α-cristobalite SiO2(101) surface with 4.9 single silanol groups per nm², band of the bend of OH bonded to Si (the higher in wavenumber of 2 such; one mode per cell) at the reacting site before the step In-O-H* + HfCl4 → In-O-HfCl3* + HCl (earlier: InMe3 binds at O-H and loses Me as CH4, then H2O replaces the grafted group's Me with OH, releasing CH4 (twice)), A_cell = 1.6 nm² by PBEsol (remark: not checked against measurements; rough, from few k-points) => infrared intensity (per cell, summed over both in-plane directions) 20 km/mol